Simulation summary

film of hexagonal AuSn(10-11) on cubic SrS(100); r²SCAN+rVV10 (remark: this method failed a lab check: work of separation); work of separation 0.771 J/m²